Computed values

## tetragonal intermetallic PtAu2Zn (space group I-4m2), neutral gold vacancy defect (VAu) (site 1 of 2), relative to the pure elements, supercell of 32 atoms
DFT (r2SCAN) results
formation energy E_f: 0.8 eV

## Ge2STe (space group P21/m), (010) surface, 4.0 Å film
HISS results
calculated E_g^dir: 1.195 eV